orthorhombic Ru₂W₂NbTa₃ [Pmm2], Ta_Ru (q = 0) defect, 32-site supercell; DFT-PBEsol; density of states within about 0.4 eV of the Fermi energy 0.542 states/eV per atom